## CsCl-type AuCs
DFT (r2SCAN) results
ΔE_f: -0.4 eV per atom

## Be3N2 [R-3c]
DFT (r2SCAN) results
net magnetization: 0.0 μB per atom

## Sb4Te3 [R-3m]
r2SCAN+rVV10 results
net magnetization: 0.0 μB per atom

## Ti3SiO6 [P4/nmm]
r2SCAN+U results
atomic volume: 14 Å³ per atom

## Hf2N2S [P-3m1]
hybrid DFT (HSE06) results
atomic volume: 14 Å³ per atom

## TaSrSO7 [P1]
DFT (r2SCAN) results
atomic volume: 14 Å³ per atom

## Ru2NaK3O8 [C2/c]
DFT (r2SCAN) results
atomic volume: 16 Å³ per atom

## ordered Fe3Sn0.5Ge0.5 [P4/mmm]
DFT (r2SCAN) results
self-consistent r2SCAN anisotropy field: 1.7 T
hardness parameter κ from self-consistent r2SCAN calculations: 0.70
self-consistent r2SCAN energy-product limit: 600 kJ/m³
magnetisation μ_0M computed with the r²SCAN functional: 1.74 T

## AlZn3As3 [C2/m]
r2SCAN+rVV10 results
calculated minimum direct band gap: 0.25 eV

## InScSb2 [Pc], without spin polarization
r2SCAN+rVV10 results
density: 5.70 g/cc
cohesive energy: 3.73 eV per atom
density of states at the Fermi energy: 0.144 per eV per atom

## Bi3Pd2YSr [Pm]
DFT (r2SCAN) results
net magnetization: 0.0 μB per atom

## Be4Li2SiP2 [I4/mmm]
AFQMC on cohesion (with the RPA's size correction) results
atomisation energy per atom calculated with AFQMC: 3.60 eV per atom
relative correlation contribution to the cohesive energy: 37 %